First-principles data

Formula & Symmetry & Case & Functional & Remark & Result \\
\hline
gas-phase reaction AlI3 + H2O → AlI2(OH) + HI & - & - & ωB97M-V//PBE0-D3(BJ) & not checked against measurements; the saddle lies below the separated products; the reactants first form a complex; the barrier from the reactants' complex may be much higher & Δ‡H (one step, 298 K, from separated reactants) -7.4 kJ mol⁻¹; ΔG^‡ at 298 K, 1 bar for one step, referenced to isolated reactants 31 kJ mol⁻¹; ΔG^‡ at 500 K, 1 bar for one step, referenced to isolated reactants 58 kJ mol⁻¹; ΔG^‡ at 700 K, 1 bar for one step, referenced to isolated reactants 84 kJ mol⁻¹ \\
heavily doped Ge (Fd-3m) with N substituting for 0.463% of the host atoms (2.0×10²⁰ cm⁻³) & - & periodically doped with neutral impurities, r2SCAN cell parameters from before doping, excluding SOC, CB edge read at the L point & TASK on r2SCAN geometries & not checked against measurements; one dopant per cell can't show mixed charge states & number of free charge carriers in the host bands per impurity atom 0.00 \\
the gas-phase dissociative ionization e⁻ + AlH(AsH3) → AlH⁺ + AsH3 + 2 e⁻ & - & - & PBE0-D3(BJ)//ωB97X-D3(BJ) & not checked against measurements; the neutral has a lower form & reaction threshold energy from thermochemistry at 0 K 8.41 eV \\
an O vacancy near the interface of Al2O3 on Si(001) & - & 1.4 Å into the amorphous Al2O3 from interface 1, the upper (001) face of Si against Al2O3, at a site bonded to 2 Al + 1 Si & DFT-HSE06 & one site in one model; shallow levels aren't counted; a nearby site is lower; a lower state of another sort isn't counted & ground-state charge state in the p-type limit (E$_{F}$ at the Si VBM) 1 e; equilibrium charge state at E$_{F}$ = E$_{C}$ in Si 0.00 e \\
the reaction AlH2(Cp)* → AlH(Cp)* + H* on Al/Rh-terminated RhAl(110) & - & - & rev-vdW-DF2 & this method puts whole depositions too far uphill & Δ$_{r}$E for separately adsorbed species -0.01 eV \\
gaseous In(OMe)3 & - & name: trimethoxoindium & binary-encounter-Bethe (BEB) theory on Hartree-Fock orbitals with an ωB97M-V threshold & not checked against measurements & electron-impact TICS at 70 eV 17.2 Å²; electron-impact TICS at 100 eV 17.3 Å²; electron-impact TICS at 200 eV 14.5 Å²; electron-impact TICS at 500 eV 8.92 Å²; electron-impact TICS at 1000 eV 5.52 Å² \\
alpha-Al2O3 & R-3c & Os on Al's site, net spin 3 μB at charge +2 and 2 μB at charge +1 & DD-r2SCAN & such barriers missed their lab check, and real ones can be far lower & classical hole capture barrier at charge +1 from the configuration coordinate diagram 1.03 eV; Marcus hole-capture barrier, q = +1 0.95 eV \\
HfO$_{2}$:Al (Pca2₁, 6.25% cation-site substitution, 1.56% of O sites vacant for charge balance) & - & (001) film with ε$_{xx}$ = ε$_{yy}$ = -3% in the film plane, one quasirandom Hf$_{30}$Al$_{2}$O$_{63}$ supercell, monodomain, index 1 for the long axis, index 3 for the polarization direction relative to fluorite & DFT-PBEsol & not checked against measurements & stiffness matrix element C44 76 GPa; stiffness matrix element C55 81 GPa; stiffness matrix element C66 131 GPa \\
gaseous ZnCl(OAc)⁺ & - & doublet, rearranged, cation of: (acetato)chlorozinc & ωB97X-D3(BJ) & - & r(Zn-Cl) 2.045 Å; minimum interatomic separation between Zn and O 1.875 Å \\
W(110) + 21.2 O/nm² (adsorbed on the bare surface) & - & reaction H2O(g) → O(surface) + H2(g), simulation cell with a 0.85 nm² cross-section parallel to the surface & RPBE//r2SCAN+rVV10 & r2SCAN+rVV10 missed its lab check; a rebuilt layer, which a real surface needn't reach; this coverage is unstable against its neighbours, or a lower structure was missed & mean energy change of the reaction on going from zero to this coverage -0.65 eV \\
the first transition state in the aqueous cleavage of the Si-N bond of Si(NHSiH3)F2-NHSiH3 (a cluster model of silicon nitride) by F⁻ & - & 3 further explicit waters, etchant at 1 mol/L, associative path; at this point: Si-O forms and H transfer & B3LYP-D4/C-PCM & - & interatomic distance r(Si-N) for the bond to the departing group 1.698 Å; abs(ν$_{imag}$) 89 1/cm; d(Si–O) of the forming bond 2.458 Å; ∠(forming bond, bond to LG) 83 degrees \\
F on O's site in amorphous InGaZnO4 of low density (5.24 g/cm³) & - & charge +1, as a fluoride ion, with F bonded to Ga at 1.83 Å, Zn at 2.02 Å & DFT-r2SCAN & a learned potential made the glass & highest harmonic vibrational frequency of the defect atoms (host fixed) 509 1/cm; Bader charge of that F -0.77 e \\
clean Mo(110) & - & ordered monolayer of the amine C18H39N (R-NH2 → RNH2*, R = octadecyl), Γ = 4.09 molecules nm⁻², 2/cell & BEEF-vdW on rev-vdW-DF2 geometries & not checked against measurements & ΔE$_{rxn}$ per molecule (vs uncoated surface + gas, negative if favourable) -1.86 eV; WF of the uncoated surface 4.80 eV \\
non-crystalline SiO$_{2}$ with 4.1 surface OH groups per square nanometer & - & reaction C4H12NSi* + H2 → C4H13NSi + H* at a full inhibitor layer of bis(dimethylamino)dimethylsilane (bound by SiMe2(NMe2)2 + H* → SiC4H12N* + C2H7N; 2.1 per nm²), cell footprint 1.45 nm² & rev-vdW-DF2//r2SCAN+rVV10 & r2SCAN+rVV10 missed its lab check on layers' densities and losses; one patch of a glass that a learned potential made; the slab has a lower form & E$_{TS}$ − E$_{IS}$, with the adsorbed state as initial state (IS) 2.44 eV; apparent activation energy relative to the separated reactants 2.37 eV; energy of the adsorbed products relative to the separated reactants 0.95 eV; ΔE, separated reactants → separated products 1.59 eV; desorption energy of the gaseous by-product 0.63 eV \\
non-crystalline HfO$_{2}$ with 6.7 surface OH groups per square nanometer & - & reaction O-H* + Hf(MeCp)2Me(OMe) → O-Hf(MeCp)2Me* + MeOH (Hf(MeCp)2Me(OMe) = methoxo(methyl)bis(methylcyclopentadienyl)hafnium) at a full inhibitor layer of bis(dimethylamino)dimethylsilane (bound by SiMe2(NMe2)2 + H* → SiC4H12N* + C2H7N; 1.7 per nm²), A = 1.19 nm², P = 10 Pa & transition-state theory on rev-vdW-DF2//r2SCAN+rVV10 & not checked against measurements; a product has no bond to the surface, and might desorb; a surface atom is drawn up, over an unknown barrier; from a constrained structure, not a true saddle; one patch of a glass that a learned potential made; with estimated vibrations & log10 of the site-normalised net rate (s⁻¹) at 150 °C, parallel reactions not considered -21.5; log10 of the site-normalised net rate (s⁻¹) at 250 °C, parallel reactions not considered -18.2; log10 of the site-normalised net rate (s⁻¹) at 350 °C, parallel reactions not considered -15.9 \\
clean Pt(111) & - & one impact of a neutral 14.3 eV Xe atom, impact at 45° to the surface normal on a slab at 0 K, incoming line at perpendicular distances of 1.84 and 1.91 Å from two uppermost Pt atoms, depth positive below the highest host atom and negative above & r2SCAN molecular dynamics & one trajectory, not a mean & total kinetic energy of the slab atoms after 90.2 fs 1.09 eV; total kinetic energy of the slab atoms after 108.2 fs 2.47 eV; total kinetic energy of the slab atoms after 116.3 fs 3.29 eV; total kinetic energy of the slab atoms after 129.3 fs 4.41 eV; total kinetic energy of the slab atoms after 170.5 fs 3.32 eV; total kinetic energy of the slab atoms after 210.8 fs 2.18 eV \\